First-principles data

Calculations on rutile TiO2 with 2 Al for Ti and 2 Ta for Ti in 8 formula units (lowest arrangement found, stress-free, space group Imma) with r2SCAN+rVV10 (remark: not checked against measurements) yield a mean distance between titanium and its coordinating neighbours of 1.949 Å, a shortest Ti–X bond (X = any bonded atom) of 1.897 Å, an effective co-ordination number of titanium of 5.8, a maximum atomic displacement of Ti relative to its ideal position of 0.11 Å, a mean distance between aluminum and its coordinating neighbours of 1.921 Å and a shortest Al–X bond (X = any bonded atom) of 1.901 Å.

Calculations on anatase TiO<sub>2</sub>:Ga,Ta (1 Ga and 1 Ta at Ti sites, 8-formula-unit cell) (lowest-energy configuration found, relaxed to zero stress, space group P-42m) with r2SCAN+rVV10 (remark: not checked against measurements) yield a mean distance between titanium and its coordinating neighbours of 1.947 Å, an effective co-ordination number of titanium of 5.9, a mean distance between gallium and its coordinating neighbours of 1.965 Å, an effective co-ordination number of gallium of 5.9, a mean distance between tantalum and its coordinating neighbours of 1.971 Å and an effective co-ordination number of tantalum of 5.9.